First-principles data

According to r²SCAN, Cu2CoGa in P4/mmm has an imaginary dielectric function ε2 (interband only) at 0.5 eV of 21, an imaginary dielectric function ε2 (interband only) at 0.75 eV of 15, an imaginary dielectric function ε2 (interband only) at 1 eV of 17, an imaginary dielectric function ε2 (interband only) at 1.25 eV of 16, an imaginary dielectric function ε2 (interband only) at 1.5 eV of 18 and an imaginary dielectric function ε2 (interband only) at 2 eV of 19.

At the r²SCAN level, OsHfAs in P-62m shows an imaginary dielectric function ε2 (interband only) at 3 eV of 18 and an imaginary dielectric function ε2 (interband only) at 5 eV of 12.